First-principles data

DD-PBE0 on HSE06 geometries predicts that a $\mathrm{Ag_{Si}}$ center in elemental silicon (charge -2, spin 1/2, about C1 symmetry, nucleus: Ag with 4 Si at 2.40 to 2.44 Å, part of the defect, 2.44 Å from the atom with the most spin) (remark: transition-metal guests' couplings missed their lab check; the orbital term is left out, and may be large) has an isotropic component of the silver-107 hyperfine tensor of 10.7 MHz and a ¹⁰⁷Ag dipolar hyperfine coupling T (A$_{∥}$ = a$_{iso}$ + 2T) of -15.3 MHz.
PBEsol on HSE06 geometries gives a $\mathrm{Ag_{Ga}}$ center in indium gallium zinc oxide (space group No. 10) (Ga and Zn ordered in rows, charge -1, spin 1/2, about Cs symmetry, nucleus: Ag with 5 O at 2.09 to 2.23 Å, part of the defect and with the most spin) (remark: transition-metal guests' couplings missed their lab check; the orbital term is left out, and may be large) an isotropic component of the silver-107 hyperfine tensor of 34.7 MHz and a ¹⁰⁷Ag dipolar hyperfine coupling T (A$_{∥}$ = a$_{iso}$ + 2T) of -29.0 MHz.